DFT results

Within DFT (PBEsol), Fe4As4Te3Se (P1) is found to have a mean electron mass of 1.12 electron masses.
Within PBEsol+D3(BJ), the barium lanthanum copper selenide BaLaCuSe₃ (Pnma) is found to have a calculated widest gap near the Fermi level of 1.118 eV and a calculated gap between filled and empty levels of 1.118 eV.
Within HISS, the (101) surface of Mg₄GaSn intermetallic (P4/mmm) (11.4 Å film) (remark: doubtful: it includes the strain energy of another functional's geometry) is found to have a surface energy of 0.6 J/m².
Within r2SCAN meta-GGA, the (112̄0) surface of magnesium yttrium aluminum germanide MgYAlGe₂ (P3m1) (8.5 Å film) is found to have an ionization potential of 3.9 eV.
A lead atom occupying a tin lattice site (Pb_Sn) in barium tin oxide Ba₃Sn₂O₇ (I4/mmm) (1 in 4) was studied in HSE06 hybrid DFT, where its substitution energy equals 2.9 eV.
La4B2O5 (C2/m) was studied in PBEsol+D3(BJ), where its density of states within about 0.4 eV of the Fermi level equals 0.373 states/eV per atom.
A neutral missing rhodium atom (v_Rh) (site 1 of 3) in strontium rhodium boride Sr₃Rh₈B₆ (Fmmm) (34-atom cell) was studied in r2SCAN meta-GGA, where its mean outward shift of the defect site's first shell of neighbours equals 0.056 Å and its largest shift of a host atom equals 0.094 Å.
RhNiCu4 (P4/mmm) was studied in HSE06 hybrid DFT, where its volume equals 12 Å³ per atom.